First-principles data

With r2SCAN, we obtain for an O atom (bonded to 3 Ga; 3.67 Å from the defect) at an O vacancy holding one H (charge +1; as H on metal; the missing O was bonded to 3 Ga; nearest metals Ga at 2.0 Å, Ga at 2.4 Å, Ga at 2.5 Å, Ga at 3.1 Å and Zn at 3.5 Å) in a-GaZnO (Ga:Zn = 5:1) (remark: not checked against measurements; a learned potential made the glass; without the cell's charged background, about 0.2 eV higher per unit of positive charge; with the core hole its sign may differ) an initial-state O 1s core-level binding energy shift relative to the O average in the defect-free film of -0.55 eV and a ΔE_B(O 1s, initial state) with respect to the same site in the defect-free cell of -0.12 eV.
Calculations on the reaction CH3(g) + H* → CH4(g) (abstraction by a radical) at a surface C atom on 4H-SiC(000-1):H (0.98 nm² slab cell) with r²SCAN+rVV10 yield a q_Bader of the reacting H atom at the TS of 0.15 e.
Calculations on an epitaxial Hf film lattice-matched in plane to the bare TaC(100) substrate (θ = 2 ML) with r²SCAN+rVV10 yield a WF of 4.23 eV, a shortest distance between the first layer and substrate C atoms of 2.28 angstrom, a magnitude of the topmost atomic layer's Hirshfeld magnetic moment per atom (spin only) of 0.54 Bohr magnetons and a d-band center of the top layer relative to the Fermi level of 1.77 eV.
With optB88-vdW//r²SCAN+rVV10, we obtain for the reaction Ru(EtCp)(dmpd) → C14H19Ru* + H* (by C-H scission; Ru(EtCp)(dmpd) = (2,4-dimethylpentadienyl)(ethylcyclopentadienyl)ruthenium) at a full inhibitor layer of trimethoxy(propyl)silane (bound by Si(nPr)(OMe)3 → SiC6H15O3* + ½ H2; 1.9 per nm²) on pristine Ru(0001) (lateral cell area: 1.57 nm²) (remark: not checked against measurements; a product has no bond to the surface, and might desorb) a ΔE, separated reactants → adsorbed products of 0.53 eV.
Calculations on a C atom (bonded to 3 H and N; one of 2 alike) of intact adsorbed HNMe2 on am-Al2O3 with a surface OH concentration of 7.2 per nm² (adsorbate coverage of 0.90 per nm²) with r²SCAN ΔSCF on r²SCAN+rVV10 geometries (remark: not checked against measurements; one small patch, and a learned potential made the glass; the surface is metastable, as it has a lower form) yield a core-level C 1s binding-energy shift (relative to C bonded to 3 H and N in gaseous HNMe2) of 0.04 eV, an initial-state part of the C 1s shift (relative to C bonded to 3 H and N in gaseous HNMe2) of 1.08 eV and a final-state (screening) part of the C 1s shift (relative to C bonded to 3 H and N in gaseous HNMe2) of -1.04 eV.
Calculations on the O2 interstitial in amorphous In-Zn oxide with a cation ratio of In:Zn = 5:1 (site bordering a void, geometry at charge 0: spin-triplet O2, both O atoms without metal bonds) with r2SCAN (remark: a learned potential made the glass; not checked against measurements, and a related check on crystals missed; one site in one model; in a larger cell the conduction band may take its electrons) yield an E_c − ε(0/-1) of -0.19 eV.
With r2SCAN, we obtain for the C(O)–Sr(Hf) complex in monoclinic HfO2 in P2_1/c (charge +4, at a 3-fold site of O, C1 symmetry, local vibrational mode: the 2nd highest of 4) a fraction of the mode's kinetic energy localized on the defect's C atom of 0.72, a modal KE fraction (O neighbour, 1.28 Å from defect C) of 0.15 and a modal KE fraction (O neighbour, 1.29 Å from defect C) of 0.12.
Calculations on the gas-phase dissociative electron attachment e⁻ + MgCl(NHMe) → Mg(NHMe)⁻ + Cl with r²SCAN-D4//ωB97X-D3(BJ) (remark: not checked against measurements) yield a 0 K thermochemical limit for the reaction of 3.81 eV.
With optB88-vdW//r²SCAN+rVV10, we obtain for an inhibitor layer of trimethoxy(phenyl)silane (bound by SiPh(OMe)3 + H* → SiC8H11O2* + CH4O) on amorphous SiO2 film surface with an areal OH density of 4.1/nm² (lateral cell area: 1.45 nm²) (remark: r2SCAN+rVV10 missed its lab check on layers' densities and losses; one patch of a glass that a learned potential made; the slab has a lower form; this layer may not form) a stepwise reaction energy per added molecule for a coverage increase from 0 to 0.7 molecules/nm² of -1.13 eV, a stepwise reaction energy per added molecule for a coverage increase from 0.7 to 1.4 molecules/nm² of -0.93 eV, a stepwise reaction energy per added molecule for a coverage increase from 1.4 to 2.1 molecules/nm² of -0.92 eV and a stepwise reaction energy per added molecule for a coverage increase from 2.1 to 2.8 molecules/nm² of -0.36 eV.
Calculations on the removal of one surface atom as CuF(g) on F/Cu(110) with 16.7 F atoms nm⁻² adsorbed on the originally clean surface (lateral cell area of 0.72 nm²) with r²SCAN+rVV10 (remark: not checked against measurements; a rebuilt layer, which a real surface needn't reach; an upper bound) yield an energy cost of removal at the easiest site found, with any ligands abstracted from the surface of 3.77 eV.
With r²SCAN with HSE06 band edges, we obtain for the B(i) defect in ScAl7N8 in Cm (chemically ordered alloy, growth conditions giving the lowest formation energy, Δμ(B) = -0.37 eV with respect to elemental B) (remark: a lower state may be missing; the host itself is unstable; the chemical potentials are unsure; an unsure finite-size correction; not checked against measurements) an E_form at the VBM (q = +3) of -4.74 eV and an E_form at the VBM (q = -3) of 19.38 eV.
Calculations on V_O in a-InGaZnO4 (model 5 (168 atoms/cell), Fermi level at E_C, reservoir ½O2) with HSE06 (remark: a learned potential made the glass; not checked against measurements; corrected for the glass's own relaxation) yield a lowest defect formation energy over all sites, charge state +2 of 2.36 eV.
With PBEsol, we obtain for diffusion of germanium along a Σ7 (321)[-111] symmetrical tilt grain boundary in face-centered cubic gold (remark: the same calculation in r2SCAN missed its lab check) a Ge_Au–V_Au pair migration barrier along [-111] of 0.58 eV and a Ge_Au–V_Au pair migration barrier along [1-45] of 0.58 eV.
Calculations on the Se(N) defect in wurtzite GaN in P6_3mc (defect charge of +1) with r2SCAN yield a distance of the selenium atom from its nominal lattice position of 0.04 angstrom.
With ωB97M-V//ωB97X-D3(BJ), we obtain for gaseous FeCl(CO)3 (name: tricarbonylchloroiron) (remark: a ground state's spin is unsure) an iron 3d content of the orbital vacated by vertical electron removal of 76 %, a carbon 2p content of the orbital vacated by vertical electron removal of 9 %, an oxygen 2p content of the orbital vacated by vertical electron removal of 8 %, a chlorine 3p content of the orbital vacated by vertical electron removal of 6 % and an RMS radius of the orbital vacated by vertical ionization of 1.3 angstrom.
Calculations on wurtzite-type AlN with indium substituted on 33.3% of the cation sites ((0001)-oriented film at -1% biaxial strain, single Al32In16N48 special quasirandom structure, lowest unconstrained polarization-switching path found for 48 formula units) with r2SCAN (remark: not checked against measurements) yield a ferroelectric switching barrier of 90.8 meV per formula unit.
With r2SCAN, we obtain for the twin lamella three spacings thick on (111) in Si in Fd-3m (two interfaces together, periodic repeat of 57 Å) (remark: not checked against measurements) a calculated energy gap E_g of the pristine crystal (no fault) of 0.774 eV.
With B3LYP-D4/C-PCM, we obtain for the second intermediate in the aqueous cleavage of the Si-N bond of Si(NHSiH3)F2-NHSiH3 (a cluster model of silicon nitride) by F⁻ (3 further explicit waters, etchant at 1 mol/L, associative path; at this point: adduct) a distance between the central Si and the leaving N of 1.965 angstrom, a new Si–O bond length of 1.677 angstrom and an angle subtended at the central atom by the added group and the leaving group of 86 °.
With r²SCAN+rVV10, we obtain for one triplet O2 molecule in amorphous Si2N2O (at one cell's lowest site, centred 3.23 Å from the nearest atom of the undisturbed glass, closest contact O to O 3.07 Å) (remark: not checked against measurements; a learned potential made the glass; the search can miss sites where the gas takes an electron or reacts) a dissolution energy (referenced to the free gas, negative if favorable) of -0.38 eV and a ZPE correction to E_sol of 0.02 eV.
Calculations on the removal of one surface atom as Ag(g) on Cl/Ag(111) with 10.4 Cl atoms nm⁻² adsorbed on the originally clean surface (lateral cell area of 0.86 nm²) with rev-vdW-DF2//r²SCAN+rVV10 (remark: not checked against measurements; a rebuilt layer, which a real surface needn't reach; an upper bound) yield an energy cost of removal at the easiest site found, with any ligands abstracted from the surface of 2.90 eV.
Calculations on the gas-phase oxidative addition CuCp + NH3 → CuH(NH2)Cp with ωB97X-D3(BJ) yield a q(Cu) (Hirshfeld, reactant 1) of 0.42 e, a N–H interatomic distance for the bond undergoing reaction in the second reactant of 1.01 angstrom, a BO_Mayer(N–H) of the reacting bond in reactant 2 of 1.00 and a nitrogen partial charge in reactant 2 (Hirshfeld scheme) of -0.33 e.
With HISS, we obtain for Cl interstitial in amorphous Ga-Zn-O (Ga:Zn = 1:2) (site where the -1 charge state is a chloride anion, Cl coordinated to three Zn atoms at 2.41, 2.42 and 2.47 Å, E_F at the conduction band edge, with respect to 1/2 Cl2) (remark: a learned potential made the glass; not checked against measurements; one site in one model) a formation energy at charge -1 of -2.27 eV.
Calculations on wurtzite-type ZnO with magnesium substituted on 33.3% of the cation sites ((0001) growth plane, +3% biaxial strain, one quasi-random Zn32Mg16O48 simulation cell, free of domain walls) with PBEsol (remark: not checked against measurements) yield a C11 of 187 GPa, a C12 of 102 GPa, a C13 of 98 GPa, a C33 of 118 GPa and a C44 of 49 GPa.
With HSE06 (partly with r²SCAN force constants) + T-matrix and Boltzmann transport, we obtain for the La(B) defect in zinc-blende BN (defect conc. 1E20/cm³, charge 0) (remark: the same calculation in r2SCAN missed its lab check; from a small supercell, whose images affect the defect strongly) a lattice thermal conductivity κ_L at 200 K of 316 W/mK, a lattice thermal conductivity κ_L at 400 K of 253 W/mK and a lattice thermal conductivity κ_L at 600 K of 229 W/mK.
Calculations on the C(N) defect in wurtzite AlN in P6_3mc (energetically preferred configuration in each charge state) with HSE06 (remark: not checked against measurements) yield an ε(+1/0) − E_v of 0.70 eV, a shift per unit pressure of the (+1/0) defect level measured from the valence band edge, E_T − E_V of -5 meV/GPa and a pressure derivative of the (+1/0) level depth below the conduction-band minimum of 49 meV/GPa.
Calculations on electron-impact ion-pair formation from gas-phase B(CF3)3 yielding rearranged B(CF3)2⁺ and the CF3⁻ anion with ωB97M-V//ωB97X-D3(BJ) (remark: not checked against measurements) yield a 0 K thermochemical limit for the reaction of 8.10 eV.
With PBEsol on r²SCAN geometries, we obtain for the γ-surface point at 50% of the 1/3[1-100] slip vector on (0001) in a disordered hcp Ru0.75Re0.25 alloy (segregation not included) (remark: not checked against measurements) a GSF energy of 1009 mJ/m².
With r2SCAN, we obtain for a Si dangling bond (backed by three Si, a centre of the Pb family) near the interface of SiO2 on Si(001) (model 2) (1.1 Å into the Si from interface 1, total charge 0, reaction: Si-H → H in one of that atom's back bonds) (remark: one path at one site in one model; the same calculation in HSE06 missed its lab check) an activation barrier in the forward direction of 1.61 eV, a reverse reaction barrier of 0.18 eV and an energy change of the reaction (products minus reactants) of 1.43 eV.
With transition-state theory on rev-vdW-DF2//r²SCAN+rVV10, we obtain for the reaction SiH4(g) → SiH3* + H* (dissociative adsorption) at the two atoms of one dimer (bare Si and bare Si) on clean Si(001)-(2×1) with one Ge atom in the nearest equivalent top-layer site not bonded to the reaction site (2.36 nm² slab cell) (remark: r2SCAN+rVV10 missed its lab check on barriers) a log10 of the gas-surface reaction rate in s⁻¹ per free site at a reactant gas pressure of 1 Torr and 400 °C of 2.6, a log10 of the gas-surface reaction rate in s⁻¹ per free site at a reactant gas pressure of 1 Torr and 600 °C of 2.7, a log10 of the gas-surface reaction rate in s⁻¹ per free site at a reactant gas pressure of 1 Torr and 800 °C of 2.8, a log10 of the gas-surface reaction rate in s⁻¹ per free site at a reactant gas pressure of 1 Torr and 1000 °C of 2.9, a log10 of the surface reaction rate constant in s⁻¹, starting from the adsorbed state, at 400 °C of 9.7 and a log10 of the surface reaction rate constant in s⁻¹, starting from the adsorbed state, at 600 °C of 10.2.
Calculations on the reaction Hf(MeCp)2Me2 → HfC13H15* + H* + H* + CH3* (in which further bonds part too; Hf(MeCp)2Me2 = dimethylbis(methylcyclopentadienyl)hafnium) on pristine W(110) (lateral cell area: 1.13 nm²) with rev-vdW-DF2//r²SCAN+rVV10 (remark: r2SCAN+rVV10 missed its lab check on barriers; a higher saddle may lie on the way; crowded by its periodic images; other bonds change too; the adsorbed molecule has a nearly broken bond) yield a barrier height measured from the adsorbed state of 0.19 eV.
With r²SCAN+rVV10, we obtain for the band of the scissor of NH2 bonded to Si (3 modes per cell) at the reacting site after the step N-H* + SiMe3(NMe2) → N-SiMe2(NMe2)* + CH4 on β-Si3N4(0001) with 6.0 NH2 and 6.0 NH per nm² (1.5 nm² cell) (remark: not checked against measurements; the product may have lower forms) an infrared intensity per cell for polarization perpendicular to the surface of 61 km/mol.
Calculations on adsorbed AlF on Al/Ni-terminated NiAl(110) with detailed balance with unit sticking on RPBE//rev-vdW-DF2 (remark: the same calculation in rev-vdW-DF2 missed its lab check on binding energies) yield a common logarithm of the desorption rate coefficient k_des in s⁻¹ at 200 °C of -3.9, a common logarithm of the desorption rate coefficient k_des in s⁻¹ at 300 °C of -0.5 and a common logarithm of the desorption rate coefficient k_des in s⁻¹ at 400 °C of 1.8.